Calculated properties

According to r²SCAN+rVV10, In2TeSe (space group P-3m1) has a volume of 32.6 Å³/atom.